A Zn atom (bonded to 4 O; 3.10 Å from the defect) at an O vacancy holding one H (charge -1; as H on metal; the missing O was bonded to 3 In; nearest metals In at 1.9 Å, In at 2.0 Å, In at 2.7 Å, Zn at 3.0 Å and Zn at 3.1 Å) in amorphous In-Zn oxide (In:Zn = 2:1) was studied in DFT-r2SCAN (remark: such values missed their lab check; a learned potential made the glass; it may ionize in a larger cell; metals trap two of the electrons, and in HSE06 such forms are almost never as stable as charge +1), where its ⁶⁷Zn quadrupole coupling C_Q (eQV_zz/h) equals 28.7 MHz and its quadrupolar asymmetry parameter ηQ equals 0.29.
An O atom (bonded to 2 In and 1 Ga; 2.68 Å from the defect) at an O vacancy holding two H (charge 0; as two H on metals; the missing O was bonded to 2 In and 2 Ga; nearest metals Ga at 2.0 Å, Ga at 2.0 Å, In at 2.6 Å, In at 2.6 Å and Ga at 3.5 Å) in amorphous InGaO_x (In/Ga = 2/1) was studied in DFT-r2SCAN (remark: not checked against measurements; a learned potential made the glass; with the core hole its sign may differ), where its O 1s XPS binding energy shift (initial-state approximation) referenced to the mean of all O sites in the defect-free film equals -0.04 eV and its ΔEB(O 1s, initial state) with respect to the same site in the defect-free cell equals -0.32 eV.
the gas-phase abstraction pathway from IrH(CO)4 + Cl to Ir(CO)4 + HCl was studied in r²SCAN-D4//ωB97X-D3(BJ) (remark: the same calculation in ωB97M-V missed its lab check on transition metals' reaction enthalpies; strong spin-orbit coupling is left out), where its reaction enthalpy ΔHr (298 K) equals -135.1 kJ mol⁻¹.
the aqueous equilibrium [Cd(C6H6O7)(H2O)3] + 2 H2O ⇌ [Cd(C6H5O7)(H2O)5]⁻ + H⁺ (ligand, in any protonation state: citrate) was studied in ωB97M-V/SMD//B3LYP-D4 with no outer waters and a literature proton hydration energy (remark: this method missed its lab check; the method's mean absolute error on like measurements is 4.1 log units), where its acidity constant pK_a at 25 °C equals 5.7 and its standard reaction free energy ΔG° at 25 °C equals 32.3 kJ mol⁻¹.
Within DFT-PBEsol, the band of the antisymmetric Ru-C stretch of CH2 bonded to three Ru (mixed with the twist of CH2 bonded to three Ru; the higher in wavenumber of 2 such; one mode per cell) at the reacting site after the step Me* → CH2* + H* (earlier: Me is adsorbed alone) on bare Ru(0001) surface (cell area 1.0 nm²) (remark: such values missed their lab check in r2SCAN+rVV10; the product may have lower forms) is found to have a harmonic wavenumber of 379 1/cm.
Within RPBE//rev-vdW-DF2, Rh(EtCp)(chd) adsorbed on Rh(111) precovered with 7.6 O per nm² (1.57 nm² cell, chd: 1,3-cyclohexadiene) (remark: the same calculation in rev-vdW-DF2 missed its lab check on clean surfaces; the layer rearranges into a lower form than its reference; includes a transfer of charge that depends on the cell, and is probably overstated; the layer has a lower arrangement that the search missed; the search may have missed a lower arrangement of the layer; it binds differently on the clean surface) is found to have an adsorption energy difference from the bare surface (positive if weaker) of -0.57 eV.
An O atom (bonded to 3 In and 1 Zn; 2.88 Å from the defect) at interstitial H (charge -1; as H on metal; nearest metals Zn at 1.7 Å, In at 2.0 Å, Zn at 2.5 Å, Zn at 3.2 Å and In at 3.3 Å) in amorphous In-Zn oxide (In:Zn = 5:1) was studied in DFT-r2SCAN (remark: not checked against measurements; a learned potential made the glass; usually not the lowest form at this charge; without the cell's charged background, about 0.2 eV higher per unit of positive charge; with the core hole its sign may differ), where its O 1s XPS binding energy shift (initial-state approximation) referenced to the mean of all O sites in the defect-free film equals -0.09 eV and its ΔEB(O 1s, initial state) with respect to the same site in the defect-free cell equals -0.12 eV.
Within r²SCAN+rVV10, a surface O atom (bonded to Si, and to Hf of the adsorbate; 0.2 Å above the adsorbate-free surface's top heavy atom) beside reacted HfCp(NMe2)3 (turned into C11H24HfN3 (with H from the slab, on O)) on β-Si3N4(0001) with 6.0 OH and 6.0 NH per nm² (coverage 0.67 per nm²) (remark: the surface is metastable, as it has a lower form; other products may be lower) is found to have a bond distance R(O–Si) of 1.60 Å and an O(surface)-Hf(adsorbate) bond distance of 2.22 Å.
Within r²SCAN+rVV10, one NH3 molecule in borosilicate glass with an atomic ratio B:Si = 4:15 (modeled as Si30B8O72) (static geometry at the minimum-energy site of one simulation cell, centre 2.08 Å from the closest atom of the guest-free glass, closest contact N···B = 1.64 Å) (remark: the glass is a bond-switching model) is found to have a harmonic vibrational frequency of the guest's 7th highest mode with the glass atoms frozen of 880 1/cm, a harmonic vibrational frequency of the guest's 8th highest mode with the glass atoms frozen of 870 1/cm, a harmonic vibrational frequency of the guest's 9th highest mode with the glass atoms frozen of 490 1/cm, a harmonic vibrational frequency of the guest's 10th highest mode with the glass atoms frozen of 290 1/cm, a harmonic vibrational frequency of the guest's 11th highest mode with the glass atoms frozen of 250 1/cm and a harmonic vibrational frequency of the guest's 12th highest mode with the glass atoms frozen of 210 1/cm.
the aqueous reaction H2O + [SiF3(OAl(OH)3)]⁻ → SiF3(OH) + [Al(OH)4]⁻ (pure water as a continuum only, non-dissociated solutes at 1 mol/L) was studied in ωB97M-V/SMD//B3LYP-D4 (remark: checked against only a few measurements), where its ΔG of reaction (25 °C) equals 41.5 kJ mol⁻¹ and its reaction energy (electronic, no ZPE or thermal corrections) equals 60.5 kJ mol⁻¹.
Within r²SCAN+rVV10, a surface Zn atom (bonded to F, and to C of the adsorbate; 0.4 Å above the adsorbate-free surface's top heavy atom) beside reacted GaMe3 (split into C2H6Ga (on F and O) and CH3 (on Zn)) on fluorinated wurtzite ZnO(10-10) with 11.9 F per nm² (θ = 0.75 nm⁻²) (remark: the surface is metastable, as it has a lower form; other products may be lower) is found to have a bond distance R(Zn–F) of 1.82 Å and a Zn(surface)-C(adsorbate) bond distance of 1.90 Å.
A N–N defect pair (N_O–N_O) in rutile tin(IV) oxide (charge 0, spin 1, about C2h symmetry, nucleus: O with 3 Sn at 2.06 to 2.07 Å, 2.93 Å from the atom with the most spin, mean of 4 alike) was studied in PBEsol on HSE06 geometries, where its isotropic ¹⁷O HFCC equals -0.55 MHz, its electron–nuclear dipolar coupling constant T for ¹⁷O (A∥ = A_iso + 2T) equals -1.77 MHz, its ¹⁷O quadrupole coupling constant equals 6.26 MHz and its net spin within the atom's Voronoi cell equals 0.020 electrons.
the short-circuited ZrB2(0001)/Pca2_1-ZrO2(001)/ZrB2(0001) heterostructure with each electrode terminated by its Zr plane (single-domain slab with 8 cation planes, ZrB2 in the AlB2 structure strained to fit it, atomically abrupt interfaces, polarization measured from the cubic fluorite structure) was studied in r²SCAN+rVV10 (remark: not checked against measurements; the film became distorted at an interface), where its fraction of the bulk out-of-plane polarization retained at the center of the film equals 94 %.
Within DFT-HSE06, interstitial oxygen close to the interface of Al2O3 with the (0001) face of 4H-SiC (0.4 Å into the amorphous Al2O3 from interface 2, the C face, (000-1), of 4H-SiC against Al2O3, bonded to 1 Al + 1 C at charge +1, bonded to 1 Al + 1 C at charge 0, Fermi level at the VBM of 4H-SiC, against O2 molecules) (remark: one site in one model; not checked against measurements) is found to have a defect formation energy in charge state +1 of -1.43 eV and a defect formation energy in charge state 0 of -1.34 eV.
the transition state of the gas-phase abstraction Si(CH3)3(N(CH3)2) + CF3 → Si(CH2)(CH3)2(N(CH3)2) + CHF3 (doublet path) was studied in ωB97X-D3(BJ), where its absolute frequency of the imaginary mode equals 1766 1/cm, its Hirshfeld partial charge summed over the first reactant's atoms equals 0.05 e and its net spin population on the first reactant fragment equals 0.50.
The band of the O-H stretch of weakly hydrogen-bonded OH bonded to two Al (2 modes per cell) at the reacting site after the step O-H* + HfCl4 → O-HfCl3* + HCl on hydroxylated α-Al2O3(0001) (15.3 bridging OH/nm²) (cell area 1.4 nm²) was studied in rev-vdW-DF2 (remark: the product may have lower forms), where its ⟨d⟩ of the stretching bonds equals 0.976 Å.
The reaction O-Si(SiCl3)Cl2* + iPrOH → O-Si(SiCl3)Cl(OiPr)* + HCl (co-reactant's ligand exchange; following O-H* + Si2Cl6 → O-Si(SiCl3)Cl2* + HCl; the grafted Si is bonded to one O of the surface; SiCl3 = trichlorosilyl) on α-cristobalite SiO2(101) surface with 4.9 single silanol groups/nm² (1.63 nm² supercell) was studied in HSE06-D3(BJ)//r²SCAN+rVV10, where its calculated band gap of the thin slab before the reaction step (surface states included) equals 6.80 eV, its vacuum-referenced highest occupied level of the unreacted slab equals -8.32 eV, its vacuum-aligned lowest empty level of the slab before the surface reaction equals -1.52 eV, its calculated thin-slab band gap including surface states at the transition state equals 5.57 eV, its calculated energy gap of the reacted thin slab including surface states once any gaseous product has left equals 6.76 eV and its top of the slab's occupied states referenced to vacuum after the step once any gaseous product has left equals -7.99 eV.
Within harmonic transition-state theory on rev-vdW-DF2, the reaction SiH3CH3* → CH3* + SiH3* on Co/Si-terminated CoSi(100) precovered with 20.5 Co per nm² (1.17 nm² cell) (remark: this method missed its lab check on clean surfaces' barriers; the path may rise further; only an estimate, as no saddle converged; further bonds break past the saddle) is found to have a reactive sticking coefficient at 300 °C (log10) of 0.0.
A surface O atom (bonded to H and Hf, and to Hf of the adsorbate; accepting an H bond from O; level with the adsorbate-free surface's top heavy atom) beside intact adsorbed HfCl4 on (-111) face of monoclinic-phase HfO2 hydroxylated to 2.3 terminal and 2.3 bridging OH nm⁻² with 2.3 coadsorbed H2O nm⁻² (θ = 0.76 nm⁻²) was studied in r²SCAN on r²SCAN+rVV10 geometries (remark: a bond of the surface opens), where its atoms-in-molecules (AIM) charge on O in the ground state equals -1.34 e and its atoms-in-molecules (AIM) charge on O with the core vacancy present and its charge counted equals -0.84 e.
the cleavage of the Si–O bond in Si(OH)3-OH by aqueous H3PO4 (4 added explicit waters, c(etchant) = 1 mol/L, along the associative path) was studied in ωB97M-V/SMD//B3LYP-D4 (remark: this method missed its lab check), where its largest free energy barrier at 25 °C measured from the reactants or any preceding minimum equals 67.5 kJ mol⁻¹, its common logarithm of the transition-state theory (TST) rate per bond per second in 1 molar etchant at 25 °C equals 1.0 and its log10 of the bimolecular Eyring rate constant per bond (L mol⁻¹ s⁻¹, 25 °C, dilute limit) equals 1.0.
O vacancy close to the GaN(0001)/Al2SiO5 interface (1.1 Å into the amorphous Al2SiO5 from interface 2, the N face, (000-1), of GaN against Al2SiO5, at a site bonded to 2 Al + 1 Si, Fermi level at the VBM of GaN, against O2 molecules) was studied in DFT-HSE06 (remark: one site in one model; not checked against measurements), where its defect formation energy in charge state +1 equals 3.66 eV and its defect formation energy in charge state 0 equals 5.49 eV.
A substitutional Ni impurity at the Ge site (Ni_Ge) in rutile germanium oxide (charge -2, spin 1, about D2h symmetry, nucleus: O with 2 Ge at 1.80 Å and 1 Ni at 2.00 Å, 2.0 Å from the atom with the most spin, mean of 2 alike) was studied in DFT-HSE06, where its isotropic ¹⁷O HFCC equals -34.4 MHz, its electron–nuclear dipolar coupling constant T for ¹⁷O (A∥ = A_iso + 2T) equals -3.43 MHz, its ¹⁷O quadrupole coupling constant equals 7.35 MHz, its electric field gradient asymmetry parameter equals 0.64, its net spin within the atom's Voronoi cell equals 0.031 electrons and its s-orbital spin population in the atom's PAW sphere equals 0.007 electrons.
a wurtzite Al0.67Sc0.33N(0001) film sandwiched between Ti-terminated TiN(111) electrodes under short-circuit conditions (8 cation planes thick, ordered alloy with zigzag chains of the rarer cation, rock-salt TiN strained to fit the film, single domain, with Si in place of all the outermost cations at its top interface, polarized away from the top interface) was studied in RPBE on r²SCAN+rVV10 geometries (remark: not checked against measurements; the electrode is strained by up to 5.6%; an interface reacted; carriers spilled into the film in r2SCAN+rVV10, so barriers and fields reflect a pinned band edge, not the interface), where its electric field in the film perpendicular to the interfaces (positive in the polarisation direction) equals 12.4 MV/cm.
Al(CH3CH(CH2)CH3)Cl2/NiAl(100) (Al-terminated) was studied in r²SCAN+rVV10//rev-vdW-DF2 (remark: the same calculation in rev-vdW-DF2 missed its lab check on binding energies), where its Gibbs free energy change on adsorption (harmonic) at 200 °C and 10 Pa equals -1.47 eV, its Gibbs free energy change on adsorption (harmonic) at 300 °C and 10 Pa equals -1.19 eV and its Gibbs free energy change on adsorption (harmonic) at 400 °C and 10 Pa equals -0.91 eV.
Mg_2 on clean GaN(10-10) (lowest-lying isomer found, unreacted with the support) was studied in r²SCAN+rVV10 (remark: this method missed its lab check), where its formation energy per atom with respect to bulk metal equals -0.04 eV and its Eb/n relative to isolated gas-phase atoms (positive = bound) equals 1.86 eV.
complex of one oxygen vacancy and 2 fluorine atoms near the a-HfO2/a-InGaZnO4 interface (0.0 Å into the a-HfO2 from interface 1) was studied in DFT-HSE06 (remark: one site in one model; a metastable level; includes a wider rearrangement of the stack; involves a charge at which the stack's own anions bond to each other; this method missed its lab check), where its thermodynamic transition level ε(+2/+1) relative to the valence band maximum of amorphous InGaZnO4 equals 2.06 eV.
Within rev-vdW-DF2, solid Co(hfac)2(H2O)2 (molecular crystal, SG C2/c, 2 f.u./primitive cell) (remark: the crystal has an imaginary mode) is found to have a mean Co-O bond length of 2.051 Å, a minimum intermolecular O–H distance of 1.76 Å, a minimum intermolecular F–H distance of 2.32 Å, a minimum intermolecular C–H distance of 2.69 Å and a minimum intermolecular Co–O distance of 3.66 Å.
Within transition-state theory with Eckart tunneling on CCSD(T)//ωB97X-D3(BJ), the gas-phase protolysis WH2(CH3)4 + H2 → WH3(CH3)3 + CH4 (remark: the same calculation in ωB97M-V missed its lab check on rates; its basis overbinds saddles with such heavy atoms, so the barrier is probably too low) is found to have a log10(k∞/cm³ molecule⁻¹ s⁻¹) at 100 °C of -19.6, a log10(k∞/cm³ molecule⁻¹ s⁻¹) at 200 °C of -18.2, a log10(k∞/cm³ molecule⁻¹ s⁻¹) at 300 °C of -17.2 and a log10(k∞/cm³ molecule⁻¹ s⁻¹) at 400 °C of -16.5.
A C atom (bonded to 2 C and Co, and to Mo of the surface) of intact adsorbed dicobalt hexacarbonyl tert-butylacetylene on pristine Mo(110) (θ = 0.65 nm⁻²) was studied in r²SCAN ΔSCF on r²SCAN+rVV10 geometries (remark: its lab check passed, but had no case like this; partly dissociated, with a bond stretched by over 18%), where its C 1s BE (vs. EF, one-point calibration to experiment) equals 283.38 eV.
Within PBEsol on HSE06 geometries, a substitutional Tc impurity at the Si site (Tc_Si) in 4H-carborundum (4H polytype, charge 0, spin 1/2, on the quasi-cubic site of Si, about C1 symmetry, nucleus: Si with 4 C at 1.88 to 1.89 Å, 3.09 Å from the atom with the most spin, mean of 2 alike) (remark: the isotropic part lacks core polarization) is found to have an A_iso(²⁹Si) of -43.9 MHz and a ²⁹Si anisotropic HFCC A_aniso (A∥ = A_iso + 2A_aniso) of -3.35 MHz.
Within LAK with a full core hole on r²SCAN geometries, the O atom (of those within 4 Å) whose 1s level changes most at an O vacancy (charge +2) in amorphous Ga-Zn oxide (Ga:Zn = 1:5) (remark: such values missed their lab check; a learned potential made the glass; some sites include a lasting rearrangement of the glass) is found to have a ΔE_onset (O K-edge XAS, same atom with defect minus without, max over 29 sites) of 0.30 eV, a 1σ scatter of the energy shift of the O K-edge XAS onset over 29 sites of 0.39 eV, a site-averaged O K-edge onset shift ΔE_onset for O bonded to 1 Ga and 2 Zn (5 sites, relative to the same atom in the defect-free cell) of -0.38 eV, a site-averaged O K-edge onset shift ΔE_onset for O bonded to 1 Ga and 3 Zn (12 sites, relative to the same atom in the defect-free cell) of -0.30 eV, a shift of the O K-edge absorption onset relative to the same atom without the defect, mean over the 3 sites bonded to 3 Zn of -0.60 eV and a shift of the O K-edge absorption onset relative to the same atom without the defect, mean over the 7 sites bonded to 4 Zn of -0.06 eV.
Within LAK on r²SCAN geometries, a Zn atom (bonded to 4 O at 1.94 to 2.03 Å) in amorphous In-Zn oxide (In:Zn = 1:2) (defect-free, quenched sample 6) (remark: such values missed their lab check; a learned potential made the glass) is found to have a ⁶⁷Zn quadrupole coupling C_Q (eQV_zz/h) of 16.1 MHz.